Calculated properties

Within harmonic transition-state theory on optB88-vdW//rev-vdW-DF2, Me-amd* + HCOOH* → HMe-amd* + HCOO* on the Ru(10-11) surface (HMe-amd: N,N'-dimethylacetamidine, Me-amd: N,N'-dimethylacetamidinate) (remark: the same calculation in rev-vdW-DF2 missed its lab check on barriers) is found to have a log10 of the forward rate constant in s⁻¹ at 200 °C, per site at unit coverages of 7.8, a log10 of the forward rate constant in s⁻¹ at 300 °C, per site at unit coverages of 8.7, a log10 of the forward rate constant in s⁻¹ at 400 °C, per site at unit coverages of 9.3 and a lg(k_rev/s⁻¹) at 300 °C, site-normalised, unit coverages of 2.9.

Within harmonic transition-state theory on rev-vdW-DF2, AlBr* → Al* + Br* on Mo(110) (remark: this method missed its lab check on barriers; an earlier saddle may be higher; the saddle is mainly another motion than the bond's breaking) is found to have a log10 of the forward rate constant in s⁻¹ at 200 °C of 11.9, a log10 of the forward rate constant in s⁻¹ at 300 °C of 12.0, a log10 of the forward rate constant in s⁻¹ at 400 °C of 12.0, a lg(k_rev/s⁻¹) at 300 °C, site-normalised, unit coverages of 7.7 and a log10 of the reaction probability per incident gas molecule at 300 °C of 0.0.